Calculated properties

r2SCAN+rVV10 run on Sb adatom on Re(0001) finished: minimum adatom–Re distance in the ground-state adsorption geometry = 2.72 Å, elevation above the unadsorbed surface's outermost atom at the energetically lowest site = 2.26 Å, Bader charge at the lowest-energy site = 0.02 e, Hirshfeld spin moment (absolute value) of the adsorbed atom at its global-minimum adsorption site = 0.00 μ_B, hcp-site energy referenced to the fcc site = 0.116 eV